DFT results

Within r2SCAN+rVV10, the band of the Si-O stretch of OH bonded to Si (mixed with the bend of OH bonded to Si; motion of the slab's own bonds; 9 modes per cell) at the reacting site before the step O-H* + Si(nPr)(OMe)3 → O-Si(nPr)(OMe)2* + MeOH on OH-terminated α-cristobalite SiO$_2$(101) with 4.9 single Si-OH groups per nm² (supercell cross-section 1.6 nm²) (remark: not checked against measurements) is found to have an absolute IR intensity A per cell (E-field perpendicular to the surface) of 730 km/mol.
Within r2SCAN, substitutional N replacing O at the monoclinic HfO$_2$ ($\bar{1}$11) twin boundary (replacing O 2.9 Å from the boundary plane, charge state of -1, 1.32 nm² of boundary per solute) (remark: not checked against measurements; no finite-size charge correction; the two grains differ in potential) is found to have an E$_{seg}$ vs. substitutional solute in bulk HfO$_2$ (E$_{seg}$ < 0: segregation favored) of 0.03 eV.